Calculated properties

TS2 for Y–O cleavage in YCl$_2$(H$_2$O)-OY(OH)$_2$(H$_2$O) (Y$_2$O$_3$ cluster model) by HF + H$_3$O⁺ in water (3 further explicit waters, etchant at 1 mol/L, its parts already together, a path on which the metal first binds the new group; at this point: Y-O breaks) was studied in ωB97M-V/SMD//B3LYP-D4, where its Wiberg index of the scissile Y–O bond to the leaving group equals 0.10.